Computed values

Task: estimate the RPBE on rescaled PBEsol geometries result for the solute element Ru at the (111)-oriented free surface of Rh (space group No. 225) (substitutional Ru in the topmost Rh layer midway between close-packed steps (type B, triangular microfacet), Ru–Ru spacing 8.0 Å in the step direction, unreconstructed vicinal (332) with 12.3 Å terraces) (remark: relaxed with another moment than this method's).
Answer: magnetic moment of Ru 0.0 μB